Calculated properties

formula	space group	system	functional	remark	result	expt.
AgInSn	Amm2	(010) surface, 6.9 Å film	r²SCAN	-	calculated band gap 0.00 eV	-
Li1 Na1 Nb1 O6 Ta1	R3, No. 146	-	GGA-PBE	-	hole mass (harmonic mean over directions) 2.496 m_e; energy of mixing from NaLiNb2O6 and NaLiTa2O6 in the R3 structure 2.170 meV/atom	-
alpha-MgH2	P42/mnm	(001) surface, 12.0 Å film	GGA-PBE	-	ionization energy 5.44 eV	-
zirconia (ZrO2)	-	film with its surfaces parallel to the (010) planes, roughly 10 angstroms thick	r²SCAN	-	ionization energy 7.31 eV	-
(0 1 0) Ge1 Sb2 Sn1 Te5 surface	Cm, No. 8	6.1 Å thick film	r²SCAN	-	electron affinity 3.77 eV	-
indium (In)	I4/mmm, No. 139	substitutional Pb (PbIn), substitution level 1/27	r²SCAN	-	lattice constant a 3.359 Å; lattice constant c 4.676 Å; mean distance from the doped site to its 12 nearest neighbours 3.371 Å; change in volume per atom 0.692 %	-
wurtzite AlP	P63mc	neutral Al vacancy, 36-atom cell	HSE	doubtful	calculated widest gap near the Fermi level 1.564 eV; net spin moment of the cell 3 μB	undoped AlP (phase not stated): band gap = 2.5 eV (rounded value)
(1 0 0) ordered ZnSe0.5Te0.5 surface	Pmn21, No. 31	6.2 Å thick film	GGA-PBEsol	-	surface energy 0.32 J/m2	-
selenium (Se)	P3121, No. 152	substitutional Cl (ClSe), -0.8% (0001) epitaxial strain, dopant fraction 1/27	GGA-PBE	doubtful	substitution energy 0.24 eV	-
(1 1 0) Nb1 Ni1 Si1 surface	F-43m, No. 216	9.9 Å thick film	GGA-PBEsol	-	mean distance to the nearest neighbour 2.373 Å; distance between the film's outermost nuclei 8.116 Å; shortest distance between two atoms 2.302 Å	-
(11-20) Al1 As1 In1 Sb1 surface	P3m1, No. 156	13.0 Å thick film	GGA-PBEsol	-	calculated smallest direct gap 0.769 eV	-
YAlO3	Imma	neutral Y vacancy, 40-atom cell	r²SCAN	-	net spin moment of the cell 3 μB; largest spin moment on one atom 0.633 μB	-